1. Ta3N5 [Cmcm, No. 63], (001) surface, 10.3 Å film: PBE0@PBE theoretical band-gap energy 3.03 eV